First-principles data

At the DFT (PBEsol) level, trigonal SrRhO6Br in P312 shows a hole mass (harmonic mean over directions) of 1.349 m_e, a shear modulus (Hill average) of 48.31 GPa, a Young's modulus (Hill average) of 124.9 GPa, an elastic constant C11 of 217.1 GPa and an elastic constant C12 of 98.88 GPa.